Calculated properties

Fe4BaO5 (Immm) | r²SCAN+U | ρ 5.99 g/cm3 | energy above the lowest-energy combination of other phases 101 meV per atom
YbNa3F6 (P-31c) | r2SCAN | ρ 3.99 g/cm3 | energy above the lowest-energy combination of other phases 57 meV per atom | atomisation energy per atom 4.44 eV atom⁻¹